Formula; Symmetry; Method; Remark; Result; experiment
monoclinic Ge2 Ni1 Ru1; P21; GGA-PBE; -; "G_H 64.17 GPa; Hill-averaged Young's modulus 168.2 GPa; Poisson's ratio (Voigt–Reuss–Hill average) 0.311; polycrystalline longitudinal sound velocity 5.085 km s⁻¹; transverse elastic wave velocity in the polycrystal 2.664 km s⁻¹; Debye temperature from elastic wave velocities 368.0 K"; -
CsK3Ag2Bi2; Pm; GGA-PBE; -; "G_H 6.04 GPa; Hill-averaged Young's modulus 15.86 GPa; highest Γ-point phonon frequency of the simulation cell 156.3 cm^-1; excess enthalpy over a mechanical mixture of Cmcm K2AgBi and Cmcm Cs2AgBi 11.38 meV atom⁻¹; Poisson's ratio (Voigt–Reuss–Hill average) 0.312; polycrystalline longitudinal sound velocity 2.181 km s⁻¹"; -
hexagonal Ag1 Al2 Cu1; P-6m2; EAM (force field); doubtful: it relaxed to a cell whose proportions differ from the given one's by over 8%; "G_H 29.18 GPa; Hill-averaged Young's modulus 80.00 GPa; stiffness matrix element C11 168.1 GPa; stiffness matrix element C12 99.47 GPa; stiffness matrix element C13 71.21 GPa; stiffness matrix element C33 128.3 GPa"; -
Sb2Ge2Se5; P-3m1; LDA; doubtful; "G_H 35.81 GPa; Hill-averaged Young's modulus 87.34 GPa; stiffness matrix element C11 114.6 GPa; stiffness matrix element C12 27.63 GPa; stiffness matrix element C13 31.86 GPa; stiffness matrix element C33 67.59 GPa"; -
MgSiO3; R32; MACE-MPA-0 (machine-learned potential); -; "G_H 117.1 GPa; Hill-averaged Young's modulus 295.1 GPa; stiffness matrix element C11 355.7 GPa; stiffness matrix element C12 151.6 GPa; stiffness matrix element C13 101.7 GPa; stiffness matrix element C33 426.0 GPa"; "MgSiO3 (perovskite, Pnma): shear modulus = 184.2 GPa (298 K, Voigt-Reuss-Hill average); MgSiO3 (phase not stated): Young's modulus = 90 GPa (ceramic)"
In3AlN4; Pm; GGA-PBE; -; "G_H 63.98 GPa; Hill-averaged Young's modulus 165.9 GPa; Poisson's ratio (Voigt–Reuss–Hill average) 0.297; Vickers hardness H_V from an empirical formula 9.661 GPa; polycrystalline longitudinal sound velocity 6.026 km s⁻¹; transverse elastic wave velocity in the polycrystal 3.239 km s⁻¹"; -
In2S3; R-3c; GGA-PBEsol; -; "G_H 25.21 GPa; Hill-averaged Young's modulus 68.46 GPa; stiffness matrix element C11 126.6 GPa; stiffness matrix element C12 73.09 GPa; stiffness matrix element C13 53.81 GPa; stiffness matrix element C33 112.0 GPa"; -
orthorhombic Hf1 O4 V1; Pmc21; MACE-MPA-0 (machine-learned potential); -; "G_H 23.21 GPa; Hill-averaged Young's modulus 65.12 GPa; highest Γ-point phonon frequency of the simulation cell 828.2 cm^-1; Poisson's ratio (Voigt–Reuss–Hill average) 0.403; polycrystalline longitudinal sound velocity 5.765 km s⁻¹; transverse elastic wave velocity in the polycrystal 2.323 km s⁻¹"; -
InGa3Al2P6; C2; MACE-MPA-0 (machine-learned potential); -; "G_H 41.32 GPa; Hill-averaged Young's modulus 106.4 GPa; Poisson's ratio (Voigt–Reuss–Hill average) 0.287; Vickers hardness H_V from an empirical formula 6.239 GPa; polycrystalline longitudinal sound velocity 6.220 km s⁻¹; transverse elastic wave velocity in the polycrystal 3.397 km s⁻¹"; -
tetragonal ordered In0.25Ga0.25Al0.5Sb; I-42m; PET-OMat-S (machine-learned potential); -; "G_H 25.10 GPa; Hill-averaged Young's modulus 63.58 GPa; highest Γ-point phonon frequency of the simulation cell 304.6 cm^-1; excess enthalpy over a mechanical mixture of P-4m2 InAlSb2 and P-4m2 GaAlSb2 0.710 meV atom⁻¹; Poisson's ratio (Voigt–Reuss–Hill average) 0.267; Vickers hardness H_V from an empirical formula 3.790 GPa"; -
MnFe2Co2; C2/m; MEAM (force field); doubtful: it relaxed to a cell whose proportions differ from the given one's by over 8%; "G_H 49.20 GPa; Hill-averaged Young's modulus 135.9 GPa; Poisson's ratio (Voigt–Reuss–Hill average) 0.381; polycrystalline longitudinal sound velocity 5.585 km s⁻¹; transverse elastic wave velocity in the polycrystal 2.450 km s⁻¹; Debye temperature from elastic wave velocities 364.6 K"; -
rhombohedral ordered Mg0.2Hg0.2Zn0.6S; R3m; PET-OMAD-S (machine-learned potential); -; "G_H 24.36 GPa; Hill-averaged Young's modulus 65.11 GPa; stiffness matrix element C11 102.7 GPa; stiffness matrix element C12 47.48 GPa; stiffness matrix element C13 44.24 GPa; stiffness matrix element C33 121.5 GPa"; -
trigonal ordered Ge0.5SiSn0.5C; P3m1; PET-OMat-S (machine-learned potential); -; "G_H 59.76 GPa; Hill-averaged Young's modulus 151.6 GPa; stiffness matrix element C11 183.1 GPa; stiffness matrix element C12 63.12 GPa; stiffness matrix element C13 60.74 GPa; stiffness matrix element C33 256.3 GPa"; -
monoclinic Ir1 O8 Ru3; P2/m; MACE-MPA-0 (machine-learned potential); -; "G_H 77.40 GPa; Hill-averaged Young's modulus 209.5 GPa; Poisson's ratio (Voigt–Reuss–Hill average) 0.353; polycrystalline longitudinal sound velocity 6.586 km s⁻¹; transverse elastic wave velocity in the polycrystal 3.139 km s⁻¹; Debye temperature from elastic wave velocities 472.9 K"; -
rhombohedral ordered Mg0.2Zn0.8S; R3m; LDA; -; "G_H 30.94 GPa; Hill-averaged Young's modulus 82.26 GPa; stiffness matrix element C11 131.5 GPa; stiffness matrix element C12 58.50 GPa"; -
triclinic As1 In4 O10 P1; P1; GGA-PBE; -; "G_H 40.40 GPa; Hill-averaged Young's modulus 103.1 GPa; highest Γ-point phonon frequency of the simulation cell 994.5 cm^-1; excess enthalpy over a mechanical mixture of P-1 In2PO5 and P-1 In2AsO5 3.574 meV atom⁻¹; Poisson's ratio (Voigt–Reuss–Hill average) 0.277; polycrystalline longitudinal sound velocity 4.848 km s⁻¹"; -
cubic As2 Pt1; Pa-3; PET-OMat-S (machine-learned potential); -; "G_H 77.78 GPa; Hill-averaged Young's modulus 196.8 GPa; stiffness matrix element C11 276.4 GPa; stiffness matrix element C12 70.97 GPa; stiffness matrix element C44 64.49 GPa; Poisson's ratio (Voigt–Reuss–Hill average) 0.265"; -
HfTiZr3N5; Imm2; PET-OMat-S (machine-learned potential); -; "G_H 133.8 GPa; Hill-averaged Young's modulus 339.0 GPa; highest Γ-point phonon frequency of the simulation cell 543.6 cm^-1; excess enthalpy over a mechanical mixture of Immm Hf2Zr3N5 and Immm Ti2Zr3N5 0.906 meV atom⁻¹; Poisson's ratio (Voigt–Reuss–Hill average) 0.267; polycrystalline longitudinal sound velocity 7.174 km s⁻¹"; -
Zn2SeTe; P3m1; WC; -; "G_H 23.06 GPa; Hill-averaged Young's modulus 61.72 GPa; stiffness matrix element C11 95.98 GPa; stiffness matrix element C12 50.32 GPa; stiffness matrix element C13 41.50 GPa; stiffness matrix element C33 113.0 GPa"; -
orthorhombic Nb2 Zr1; Fmmm; ADP (force field); doubtful: it relaxed to a cell whose proportions differ from the given one's by over 8%; "G_H 49.94 GPa; Hill-averaged Young's modulus 133.8 GPa; Poisson's ratio (Voigt–Reuss–Hill average) 0.339; polycrystalline longitudinal sound velocity 5.094 km s⁻¹; transverse elastic wave velocity in the polycrystal 2.513 km s⁻¹; Debye temperature from elastic wave velocities 312.6 K"; -
tetragonal C1 Mo2 N1 Ti2; I-4m2; PET-OMAD-S (machine-learned potential); -; "G_H 88.59 GPa; Hill-averaged Young's modulus 229.3 GPa; stiffness matrix element C11 417.4 GPa; stiffness matrix element C12 130.2 GPa; stiffness matrix element C13 136.8 GPa; stiffness matrix element C33 178.9 GPa"; -
Hf8C5N; C222; PET-OMat-S (machine-learned potential); -; "G_H 123.7 GPa; Hill-averaged Young's modulus 307.2 GPa; highest Γ-point phonon frequency of the simulation cell 643.2 cm^-1; excess enthalpy over a mechanical mixture of I4/mmm Hf4N3 and I4/mmm Hf4C3 -15.01 meV atom⁻¹; Poisson's ratio (Voigt–Reuss–Hill average) 0.242; polycrystalline longitudinal sound velocity 5.362 km s⁻¹"; -
In6SbAs2P3; P31m; WC; -; "G_H 26.41 GPa; Hill-averaged Young's modulus 68.76 GPa; highest Γ-point phonon frequency of the simulation cell 308.9 cm^-1; excess enthalpy over a mechanical mixture of P3m1 In2AsP and P3m1 In2SbP -0.839 meV atom⁻¹; Poisson's ratio (Voigt–Reuss–Hill average) 0.302; Vickers hardness H_V from an empirical formula 3.988 GPa"; -
orthorhombic Cd1 Hg1 Te3 Zn1; Imm2; Stillinger-Weber (force field); -; "G_H 17.78 GPa; Hill-averaged Young's modulus 47.23 GPa"; -
trigonal ordered GaP0.5As0.25Sb0.25; P3m1; GGA-PBE; doubtful; "G_H 27.04 GPa; Hill-averaged Young's modulus 70.66 GPa; stiffness matrix element C11 94.78 GPa; stiffness matrix element C12 60.62 GPa; stiffness matrix element C13 24.56 GPa; stiffness matrix element C33 139.0 GPa"; -
zinc-blende Si0.5Ge0.5; -; PET-MAD-S 1.6 (machine-learned potential); -; "G_H 46.58 GPa; Hill-averaged Young's modulus 116.6 GPa; stiffness matrix element C11 123.4 GPa; stiffness matrix element C12 55.57 GPa; stiffness matrix element C44 57.60 GPa"; -
monoclinic La1 Nb1 O8 Ta1 Y1; C2; MACE-MPA-0 (machine-learned potential); -; "G_H 56.40 GPa; Hill-averaged Young's modulus 147.9 GPa; highest Γ-point phonon frequency of the simulation cell 770.9 cm^-1; excess enthalpy over a mechanical mixture of C2 LaYNb2O8 and C2 LaYTa2O8 1.449 meV atom⁻¹; Poisson's ratio (Voigt–Reuss–Hill average) 0.311; polycrystalline longitudinal sound velocity 5.634 km s⁻¹"; -
TaMoN2; P-3m1; SevenNet-l3i5 (machine-learned potential); -; "G_H 78.89 GPa; Hill-averaged Young's modulus 213.1 GPa; stiffness matrix element C11 380.6 GPa; stiffness matrix element C12 231.5 GPa; stiffness matrix element C13 111.3 GPa; stiffness matrix element C33 468.9 GPa"; -
Cd1 Te1; -; PET-OMAD-S (machine-learned potential); -; "G_H 13.58 GPa; Hill-averaged Young's modulus 36.67 GPa; stiffness matrix element C11 51.54 GPa; stiffness matrix element C12 35.43 GPa; stiffness matrix element C44 19.27 GPa; Poisson's ratio (Voigt–Reuss–Hill average) 0.350"; shear modulus = 14.2 GPa, Young's modulus = 37 GPa (zincblende), C11 = 53.3 GPa (zinc blende), C12 = 36.5 GPa (cubic, single crystal, 300 K, ultrasonic or resonance frequency), C44 = 20.18 GPa (293 K), Poisson's ratio = 0.4
trigonal Au2 Cu1 Sn3; P-3m1; PET-MAD-S 1.6 (machine-learned potential); -; "G_H 23.36 GPa; Hill-averaged Young's modulus 63.93 GPa; stiffness matrix element C11 107.2 GPa; stiffness matrix element C12 73.14 GPa; stiffness matrix element C13 55.56 GPa; stiffness matrix element C33 148.2 GPa"; -
rhombohedral La3 O6 Sc1; R3; SevenNet-l3i5+D3(BJ) (machine-learned potential); -; "G_H 44.73 GPa; Hill-averaged Young's modulus 118.5 GPa; stiffness matrix element C11 221.7 GPa; stiffness matrix element C12 122.7 GPa; stiffness matrix element C13 73.90 GPa; stiffness matrix element C33 116.6 GPa"; -
trigonal Al2 Cd1 Hf1 O6; P-3m1; GGA-PBE; -; "G_H 63.90 GPa; Hill-averaged Young's modulus 170.5 GPa; stiffness matrix element C11 230.8 GPa; stiffness matrix element C12 117.9 GPa; stiffness matrix element C13 143.7 GPa"; -